DFT results

Crystal	Symmetry	Method	Remark	DOS within ~0.2 eV of EF [states/eV per atom]	Spin polarization near the Fermi level [%]	Maximum site-projected spin moment [μB]
AlFe5Mn2	No. 139	HISS	doubtful: the run may have ended in a false, metastable or unconverged electronic or spin state	0.332	-46.39	2.943